{"compound": "centrosymmetric orthorhombic (Pbcn) HfO2 with Zn dopants on 9.38% of the metal sites and dopant-compensating vacancies on 4.69% of the O sites", "system": "zero pressure, one Hf29Zn3O61 SQS", "method": "r2SCAN+rVV10", "Zn effective coordination number": 4.7, "average bond length of Zn [angstrom]": 2.040, "Hf effective coordination number": 5.6, "average bond length of Hf [angstrom]": 2.068, "O effective coordination number": 2.9, "average bond length of O [angstrom]": 2.068}
{"compound": "wurtzite ZnO with uncompensated vacancies on 4.17% of the O sites", "system": "stress-free, Zn48O46 cell", "method": "r2SCAN+rVV10", "Zn effective coordination number": 3.8, "average bond length of Zn [angstrom]": 1.968, "O effective coordination number": 4.0, "average bond length of O [angstrom]": 1.967}
{"compound": "wurtzite ZnO with Ca on 8.33% of the cation sites", "system": "stress-free, one quasi-random Zn44Ca4O48 cell", "method": "r2SCAN+rVV10", "Zn effective coordination number": 4.0, "average bond length of Zn [angstrom]": 1.971, "Ca effective coordination number": 4.0, "average bond length of Ca [angstrom]": 2.199, "O effective coordination number": 3.9, "average bond length of O [angstrom]": 1.979}
{"compound": "Mg-doped layered hexagonal ZnO (4.17% of cation sites, layers held flat)", "system": "zero pressure, one Zn46Mg2O48 SQS", "method": "r2SCAN+rVV10", "Zn effective coordination number": 4.4, "average bond length of Zn [angstrom]": 2.025, "Mg effective coordination number": 4.7, "average bond length of Mg [angstrom]": 2.026, "O effective coordination number": 4.5, "average bond length of O [angstrom]": 2.025}
{"compound": "layered hexagonal (held flat) Zn0.67Mg0.33O with uncompensated vacancies on 6.25% of the O sites", "system": "zero pressure, one Zn32Mg16O45 SQS", "method": "r2SCAN+rVV10", "Zn effective coordination number": 4.2, "average bond length of Zn [angstrom]": 2.037, "Mg effective coordination number": 4.7, "average bond length of Mg [angstrom]": 2.023, "O effective coordination number": 4.6, "average bond length of O [angstrom]": 2.030}
{"compound": "wurtzite ZnO alloyed with Be at 50% of the cation sites", "system": "zero pressure, one Zn24Be24O48 SQS", "method": "r2SCAN+rVV10", "Zn effective coordination number": 4.0, "average bond length of Zn [angstrom]": 1.941, "Be effective coordination number": 3.9, "average bond length of Be [angstrom]": 1.680, "O effective coordination number": 3.3, "average bond length of O [angstrom]": 1.756}
{"compound": "wurtzite ZnO with Mg on 41.7% of the cation sites", "system": "stress-free, one quasi-random Zn28Mg20O48 cell", "method": "r2SCAN+rVV10", "Zn effective coordination number": 4.0, "average bond length of Zn [angstrom]": 1.972, "Mg effective coordination number": 4.0, "average bond length of Mg [angstrom]": 1.961, "O effective coordination number": 4.0, "average bond length of O [angstrom]": 1.968}
{"compound": "Ti-doped layered hexagonal Zn0.67Mg0.33O with charge-compensating cation vacancies (Ti on 2.08%, vacancies on 2.08% of cation sites), layers held flat", "system": "zero pressure, one Zn30Mg16TiO48 SQS", "method": "r2SCAN+rVV10", "Zn effective coordination number": 4.6, "average bond length of Zn [angstrom]": 2.032, "Mg effective coordination number": 4.8, "average bond length of Mg [angstrom]": 2.026, "Ti effective coordination number": 4.6, "average bond length of Ti [angstrom]": 1.895}
{"compound": "layered h-Zn0.67Mg0.33O (constrained flat) with 4.17 cat.% Na and charge-compensating oxygen vacancies (2.08% of O sites)", "system": "zero pressure, one Zn30Mg16Na2O47 SQS", "method": "r2SCAN+rVV10", "Zn effective coordination number": 4.6, "average bond length of Zn [angstrom]": 2.034, "Mg effective coordination number": 4.7, "average bond length of Mg [angstrom]": 2.027, "Na effective coordination number": 4.3, "average bond length of Na [angstrom]": 2.203}
{"compound": "cation-deficient wurtzite Zn0.67Mg0.33O with 2.08% of cation sites vacant to compensate Sn on 2.08% of cation sites", "system": "zero pressure, one Zn30Mg16SnO48 SQS", "method": "r2SCAN+rVV10", "Zn effective coordination number": 4.0, "average bond length of Zn [angstrom]": 1.971, "Mg effective coordination number": 3.9, "average bond length of Mg [angstrom]": 1.961, "Sn effective coordination number": 4.9, "average bond length of Sn [angstrom]": 2.030}
{"compound": "Al0.67Sc0.33N:Zn,Ti (4.17 and 4.17 cat%, respectively), layered hexagonal structure with the layers fixed flat", "system": "zero pressure, one Al28Sc16Ti2Zn2N48 SQS", "method": "r2SCAN+rVV10", "Zn effective coordination number": 4.3, "average bond length of Zn [angstrom]": 2.089, "N effective coordination number": 4.5, "average bond length of N [angstrom]": 2.019}
{"compound": "cation-deficient wurtzite ZnO with 4.17% of cation sites vacant to compensate Si on 4.17% of cation sites", "system": "zero pressure, one Zn44Si2O48 SQS", "method": "r2SCAN+rVV10", "Zn effective coordination number": 3.9, "average bond length of Zn [angstrom]": 1.962, "Si effective coordination number": 3.9, "average bond length of Si [angstrom]": 1.648, "O effective coordination number": 3.6, "average bond length of O [angstrom]": 1.926}
{"compound": "wurtzite ZnO alloyed with Be at 33.3% of the cation sites", "system": "zero pressure, one Zn32Be16O48 SQS", "method": "r2SCAN+rVV10", "Zn effective coordination number": 4.0, "average bond length of Zn [angstrom]": 1.956, "Be effective coordination number": 3.8, "average bond length of Be [angstrom]": 1.675, "O effective coordination number": 3.3, "average bond length of O [angstrom]": 1.803}
{"compound": "wurtzite ZnO alloyed with Mg at 16.7% of the cation sites", "system": "(0001)-oriented film at +3% biaxial strain, single Zn40Mg8O48 special quasirandom structure", "method": "r2SCAN+rVV10", "Zn effective coordination number": 4.0, "average bond length of Zn [angstrom]": 1.989, "Mg effective coordination number": 4.0, "average bond length of Mg [angstrom]": 1.983, "O effective coordination number": 4.0, "average bond length of O [angstrom]": 1.988}
{"compound": "ZB ZnO containing 25% calcium (cation basis)", "system": "zero pressure, one Zn36Ca12O48 SQS", "method": "r2SCAN+rVV10", "Zn effective coordination number": 4.0, "average bond length of Zn [angstrom]": 1.978, "Ca effective coordination number": 4.0, "average bond length of Ca [angstrom]": 2.206, "O effective coordination number": 3.7, "average bond length of O [angstrom]": 2.010}
{"compound": "anion-substituted WZ ZnO ([Se] = 4.17% of anions)", "system": "no applied stress or strain, modeled with a Zn48O46Se2 cell", "method": "r2SCAN+rVV10", "Zn effective coordination number": 3.9, "average bond length of Zn [angstrom]": 1.975, "O effective coordination number": 4.0, "average bond length of O [angstrom]": 1.972, "Se effective coordination number": 4.3, "average bond length of Se [angstrom]": 2.390}
{"compound": "wurtzite ZnO alloyed with Ca at 8.33% of the cation sites", "system": "(0001)-oriented film at -1% biaxial strain, single Zn44Ca4O48 special quasirandom structure", "method": "r2SCAN+rVV10", "Zn effective coordination number": 4.0, "average bond length of Zn [angstrom]": 1.965, "Ca effective coordination number": 4.0, "average bond length of Ca [angstrom]": 2.190, "O effective coordination number": 3.9, "average bond length of O [angstrom]": 1.973}
{"compound": "Mg-doped layered hexagonal ZnO (33.3% of cation sites, layers held flat)", "system": "lattice-matched in plane to wurtzite (0001), biaxially strained by +2%, one SQS supercell (Zn32Mg16O48)", "method": "r2SCAN+rVV10", "Zn effective coordination number": 3.7, "average bond length of Zn [angstrom]": 1.941, "Mg effective coordination number": 4.2, "average bond length of Mg [angstrom]": 1.961, "O effective coordination number": 3.8, "average bond length of O [angstrom]": 1.949}
{"compound": "layered hexagonal (held flat) Zn0.67Mg0.33O with Be on 8.33% of the cation sites", "system": "stress-free, one quasi-random Zn28Mg16Be4O48 cell", "method": "r2SCAN+rVV10", "Zn effective coordination number": 4.4, "average bond length of Zn [angstrom]": 2.016, "Mg effective coordination number": 4.7, "average bond length of Mg [angstrom]": 2.020, "Be effective coordination number": 3.0, "average bond length of Be [angstrom]": 1.656}
{"compound": "rock salt Zn0.67Mg0.33O with Y on 4.17% of the cation sites and compensating vacancies on 2.08% of the cation sites", "system": "stress-free, one quasi-random Zn29Mg16Y2O48 cell", "method": "r2SCAN+rVV10", "Zn effective coordination number": 5.9, "average bond length of Zn [angstrom]": 2.127, "Mg effective coordination number": 5.9, "average bond length of Mg [angstrom]": 2.108, "Y effective coordination number": 6.0, "average bond length of Y [angstrom]": 2.219}
{"compound": "sodium- and yttrium-codoped wurtzite ZnO, with 8.33% and 8.33% of cation sites occupied, respectively", "system": "zero pressure, one Zn40Na4Y4O48 SQS", "method": "r2SCAN+rVV10", "Zn effective coordination number": 3.9, "average bond length of Zn [angstrom]": 1.970, "Na effective coordination number": 4.0, "average bond length of Na [angstrom]": 2.221, "Y effective coordination number": 4.2, "average bond length of Y [angstrom]": 2.154}
{"compound": "wurtzite ZnO with Sr on 16.7% of the cation sites", "system": "stress-free, one quasi-random Zn40Sr8O48 cell", "method": "r2SCAN+rVV10", "Zn effective coordination number": 4.0, "average bond length of Zn [angstrom]": 1.979, "Sr effective coordination number": 4.1, "average bond length of Sr [angstrom]": 2.363, "O effective coordination number": 3.6, "average bond length of O [angstrom]": 1.993}
{"compound": "ZB ZnO containing 4.17% strontium (cation basis)", "system": "zero pressure, one Zn46Sr2O48 SQS", "method": "r2SCAN+rVV10", "Zn effective coordination number": 4.0, "average bond length of Zn [angstrom]": 1.969, "Sr effective coordination number": 4.0, "average bond length of Sr [angstrom]": 2.325, "O effective coordination number": 3.9, "average bond length of O [angstrom]": 1.972}
{"compound": "wurtzite Al0.75Sc0.25N with Zn on 4.17% of the cation sites and Zr on 4.17% of the cation sites", "system": "stress-free, one quasi-random Al32Sc12Zr2Zn2N48 cell", "method": "r2SCAN+rVV10", "Zn effective coordination number": 3.9, "average bond length of Zn [angstrom]": 2.044, "N effective coordination number": 3.8, "average bond length of N [angstrom]": 1.942}